ordered Mg₀.₅Cd₀.₅Zr₃ in Cmmm, No. 65 / SevenNet-0 (machine-learned potential) / volume 22.5 Å³ per atom
ordered Cd₀.₂Zn₀.₈Se₀.₄Te₀.₆ in Cm, No. 8 / Stillinger-Weber (force field) / volume 27.1 Å³ per atom
HfSn3S8 in Cm / PET-MAD-S 1.6+D3(BJ) (machine-learned potential) / volume 22.9 Å³ per atom
Sc₄PtNi₂Au in R3̄m, No. 166 / SevenNet-0 (machine-learned potential) / volume 17.5 Å³ per atom